## C6H8N8O8 [C2/m], under 3 GPa pressure
rVV10 results
theoretical band gap: 0.77 eV

## RhAl2 [Fm-3m]
rSCAN results
ΔE_f: -0.73 eV/atom

## Co5CuTi6 [Cmmm]
GGA-PBEsol results
cell volume per atom: 12.9 Å^3/atom

## ScCo3B2 [P6/mmm]
GGA-PBEsol results
ΔE_f: -0.61 eV/atom

## Nb4B2PtSe [P-6m2]
MACE-MPA-0 (machine-learned potential) results
remark: without LO-TO splitting
highest phonon wavenumber at q = 0 (without LO–TO splitting): 444 cm⁻¹

## Fr4CdP2 [R-3m]
GGA-PBEsol results
compression modulus: 14 GPa

## BaCo2Si [Pmmn]
r²SCAN results
cell volume per atom: 20.8 Å^3/atom

## C8H4Cl2N2 [C2/c], at 4 GPa
rVV10 results
remark: without LO-TO splitting
highest phonon wavenumber at q = 0 (without LO–TO splitting): 3142 cm⁻¹

## Cu2PbGeS2Se2 [C2], in the Cu2CdGeS2Se2 lattice
HSE12 results
theoretical smallest valence-to-conduction band gap at the same k-point: 2.280 eV

## ordered AlTe0.5S0.5 [P4/mmm]
revTPSS results
density of states N(E) averaged over approximately E_F ± 0.2 eV: 0.347 states/eV per atom
mean carrier speed at the Fermi energy: 8.474 10⁵ m/s

## hexagonal WO3 [P6/mmm], shear strain of +3.38% between the [1-100] and [0001] directions
GGA-PBEsol results
strain energy: 3.212 meV/atom
shear stress τ: 2.017 GPa

## CuAlF6 [P-3], biaxially strained by -2.4% in the (0001) plane, cell otherwise fixed
HSE results
remark: doubtful
theoretical band gap: 3.60 eV